Computed values

With MS2, we obtain for Hf2TiS3Se3 (space group R3) a hole effective mass (harmonic mean over directions) of 0.271 m0.
With r2SCAN+D3(BJ), we obtain for a 2D slab of Hf2Zr3S7Se3 (space group Cm) (1 layer) a hole effective mass (harmonic mean over directions) of 0.245 m0.
Calculations on KNa2P (space group Fm-3m) with PBEsol yield a hole effective mass (harmonic mean over directions) of 0.311 m0, a modulus of rigidity (Hill average) of 15.22 GPa, a Young's modulus E in the Hill approximation of 38.05 GPa, a second-order elastic constant C11 of 42.06 GPa and a second-order elastic constant C12 of 17.03 GPa.
With r2SCAN, we obtain for LaYbH2O4 (space group Pm) (remark: doubtful) a hole effective mass (harmonic mean over directions) of 2.057 m0.
With N12, we obtain for a 2D slab of Sc2O2ClBr (space group Pmm2) (3 layers) a hole effective mass (harmonic mean over directions) of 1.223 m0.
Calculations on Mg2Hg4MnZnTe8 (space group I-42m) with HISS yield a hole effective mass (harmonic mean over directions) of 0.219 m0 and a maximum local spin moment of 4.689 μB.
Calculations on Na2CaMgBr6 (space group R3) with PBEsol yield a hole effective mass (harmonic mean over directions) of 0.893 m0.
With LDA, we obtain for Hf2ZrTiPt4S16 (space group C2/m) a hole effective mass (harmonic mean over directions) of 0.675 m0.
With PBEsol, we obtain for Al4InP2Sb3 (space group Imm2) a hole effective mass (harmonic mean over directions) of 0.193 m0 and an enthalpy of mixing ΔH_mix from the Imm2 end members In5P2Sb3 and Al5P2Sb3 of 12.22 meV per atom.
With PBEsol, we obtain for BeCd4S5 (space group I-4) a hole effective mass (harmonic mean over directions) of 0.359 m0, a modulus of rigidity (Hill average) of 23.00 GPa, a Young's modulus E in the Hill approximation of 61.92 GPa, a second-order elastic constant C11 of 91.45 GPa, a second-order elastic constant C12 of 50.48 GPa and a second-order elastic constant C13 of 58.14 GPa.
Calculations on LaBiO4 (space group I41/a) with r2SCAN (remark: doubtful) yield a hole effective mass (harmonic mean over directions) of 3.251 m0.
With TASK, we obtain for BaMnWO6 (space group P312) a hole effective mass (harmonic mean over directions) of 1.993 m0 and a maximum local spin moment of 3.080 μB.
Calculations on MgZn3Ag2F10 (space group Cm) with LDA (remark: doubtful) yield a hole effective mass (harmonic mean over directions) of 3.522 m0.
With r2SCAN, we obtain for CsRb2Au3As2 (space group R-3m) a hole effective mass (harmonic mean over directions) of 0.621 m0, a modulus of rigidity (Hill average) of 9.41 GPa, a Young's modulus E in the Hill approximation of 24.74 GPa, a second-order elastic constant C11 of 31.56 GPa, a second-order elastic constant C12 of 11.71 GPa and a second-order elastic constant C13 of 18.55 GPa.
Calculations on Sb2SSe2 (space group R3m) with LDA yield a hole effective mass (harmonic mean over directions) of 0.393 m0.
Calculations on YAlCO (space group P63mc) with r2SCAN yield a hole effective mass (harmonic mean over directions) of 0.626 m0.